r2SCAN meta-GGA predicts that an In atom (neighbours O at 2.07, 2.09, 2.10, 2.14 and 2.20 Å; nearest metal In at 3.27 Å) in a-InGaZnO4 (low density, 5.53 g/cc) (quenched, defect-free, sample ID 8) (remark: not checked against measurements; a learned potential made the glass) has an initial-state ΔBE(In 1s) vs. the In mean in the defect-free film of -0.06 eV.